1. B2AsN [P-4m2], +0.5% biaxial strain in the (001) plane: GFN1-xTB (tight binding) volume 9.6 Å³ per atom
2. monoclinic Cs₂Na₃LiAs₂ [Pm, monoclinic]: PET-OMat-S (machine-learned potential) volume 33.3 Å³ per atom
3. monoclinic Na₅BiF₈ [C2/m, monoclinic]: DFT-r2SCAN volume 15.6 Å³ per atom
4. LaAgSb2 [P4/nmm]: r2SCAN+SOC volume 26.9 Å³ per atom
5. SnCd3SSe3 [R3m], at 1 GPa: rev-vdW-DF2 volume 23.7 Å³ per atom
6. rhombohedral BTeF [R3m, rhombohedral]: r2SCAN+D3(BJ) volume 19.7 Å³ per atom
7. La2Mn2O3Te2 [I4/mmm], -2.4% biaxial strain in the (100) plane: DFT-HSE06 volume 19.5 Å³ per atom
8. rhombohedral HgAsP [R3m, rhombohedral]: DFT-r2SCAN volume 26.1 Å³ per atom
9. rhombohedral Pb₃SnSe₃Te [R3m, rhombohedral]: DFT-HSE06 volume 30.1 Å³ per atom
10. tetragonal Ti₄CuHg₃ [I4/mmm, tetragonal]: DFT-r2SCAN volume 17.5 Å³ per atom
11. trigonal Ru₃IrNi₂ [P3m1, trigonal]: BEEF-vdW volume 13.3 Å³ per atom
12. trigonal In₂B₂PSb₃ [P3m1, trigonal]: PET-MAD-S 1.6 (machine-learned potential) volume 23.4 Å³ per atom
13. NiAlGe [F-43m], at 16 GPa: DFT-HSE06 volume 13.2 Å³ per atom
14. orthorhombic BaSrPdAg [Amm2, orthorhombic], (001) in-plane biaxial strain of -2%: vdW-DF-cx volume 29.3 Å³ per atom
15. rhombohedral Ni₃In₂Se₂ [R-3m, rhombohedral], (11-20) in-plane biaxial strain of -2.25%: DFT-HSE06 volume 16.8 Å³ per atom
16. tetragonal LiPtH [P4/mmm, tetragonal]: PET-OMat-S (machine-learned potential) volume 10.3 Å³ per atom